## amorphous InGaZnO4 cooled from the melt at 270 K/ps, Zn atom (neighbours O at 1.89, 1.97 and 1.99 Å; H at 1.66 Å; nearest metal Zn at 2.84 Å; 1.66 Å from the defect) at an O vacancy holding one H (charge +1; as H on metal; the missing O was bonded to 2 In and 2 Zn; nearest metals Zn at 1.8 Å, Zn at 1.8 Å, In at 2.6 Å, In at 2.7 Å and Ga at 2.8 Å)
LAK ΔSCF on r2SCAN geometries results
remark: not checked against measurements; a learned potential made the glass; without the cell's charged background, about 0.2 eV higher per unit of positive charge
Zn 2p XPS binding energy shift vs. the mean over Zn atoms in the defect-free film: -0.22 eV

## bilayer of a-Al2O3 on top of a-InGa3Zn2O8, Zn atom (bonded to 1 H at 1.68 Å and 3 O at 1.92 to 2.06 Å; bonded to the added H; 0.3 Å into the amorphous InGa3Zn2O8 from the interface) at an O vacancy with added 2 H (charge +2; 0.9 Å into the amorphous InGa3Zn2O8 from the interface) in a stack
PBEsol ΔSCF on HSE06 geometries results
remark: atoms' shifts narrowly missed their lab check; one small model of the interface; includes a wider rearrangement of the stack
change in the same atom's Zn 2p binding energy on introducing the defect: 0.79 eV
Zn 2p core-level shift in the initial-state approximation, with respect to the same atom in the absence of the defect: 1.07 eV
final-state term of ΔEB(Zn 2p) relative to the same atom in the defect-free model: -0.28 eV